Simulation summary

According to SCAN, CuLi₄Cl₅ (space group No. 160) has a calculated widest gap near the Fermi level of 2.142 eV and a calculated gap between filled and empty levels of 2.142 eV.
According to HSE06, a neutral vacancy on the Pb sublattice (site 3 of 4) in Pb₇SeTe₆ (space group No. 139) (calculated in a cell of 28 atoms) has a calculated widest gap near the Fermi level of 0.796 eV and a calculated gap between filled and empty levels of 0.796 eV.